First-principles data

Task: estimate the PBEsol on r²SCAN geometries result for In on Ni's site in amorphous Ni50Ta50 (mean over sites) (remark: not checked against measurements; a learned potential made the glass; only 2 sites gave a value; sites were chosen for an easy hop of the host's atom).
Answer: vacancy binding energy, Eb, with a neighbouring Ni vacancy (positive if attractive) 0.30 eV